Calculated properties

DFT-PBEsol predicts that rhombohedral C1 Si8 Sn1 (R3m) (-0.8% [11-20] uniaxial strain) has a density of states within about 0.2 eV of the Fermi energy of 0.113 states/eV per atom, an energy relative to the unstrained structure of 0.464 meV atom⁻¹ and a uniaxial stress σ (positive in tension) of -0.981 GPa.
WC gives monoclinic Ag2 Hg1 Se1 Si1 Te3 (Cm) (Cm-ordered, unlike-pair fraction 50%) a calculated E_g of 0.00 eV.
PBEsol+D3(BJ) predicts that Ba2SiO4 (P21/m) (remark: doubtful) has a hole effective mass (harmonic mean over directions) of 4.375 m_e.
DFT-PBEsol predicts that rhombohedral Fe3 N2 (R-3c) (120° spin configuration) has a density of states within about 0.2 eV of the Fermi energy of 1.056 states/eV per atom, a largest atomic spin magnetic moment of 0.534 μ_B and an energy relative to the FM-initialized state of 1.443 meV per Fe atom.
r2SCAN+rVV10 gives orthorhombic Se2 Sn3 Te1 (Cmc2_1) a total energy with respect to the P-3m1 structure of 107.2 meV atom⁻¹.
r2SCAN+rVV10 gives V6MnCo (Cmmm) (at 10 GPa) a cell volume per atom of 11.7 Å³/atom.
MACE-MPA-0 (machine-learned potential) gives monoclinic Fe2 Mn6 Pd1 (C2/m) (under biaxial strain of +1.6% in the (001) plane) (remark: not the ground state) an energy relative to the unstrained structure of 3.560 meV atom⁻¹ and an average in-plane stress (tensile positive) of 2.733 GPa.
MACE-MPA-0 (machine-learned potential) gives tetragonal Ba1 O4 Pt1 Rb2 (I-4m2) a second-order elastic constant C11 of 71.43 GPa, a second-order elastic constant C12 of 73.95 GPa, a second-order elastic constant C13 of 15.12 GPa, a second-order elastic constant C33 of 65.52 GPa and a second-order elastic constant C44 of 6.98 GPa.
DD-r2SCANH predicts that monoclinic H8 N2 S2 Si4 (C2/c) (under biaxial strain of -1% in the (100) plane) has a calculated direct band gap of 6.264 eV.
DFT (LDA) gives monoclinic Ba2 Bi2 O5 (P2_1/c) (+1.5% strain along [010], no Poisson relaxation) an electron effective mass m* of 0.57 m_e.
DFT-r2SCAN predicts that CsCl-type CsBr (Pm-3m) (under biaxial strain of -1.6% in the (110) plane) has a cell volume per atom of 39.6 Å³/atom.
MS-PBEl predicts that orthorhombic C8H6Cl2N2 (Pca2_1) has an electron effective mass m* of 2.23 m_e.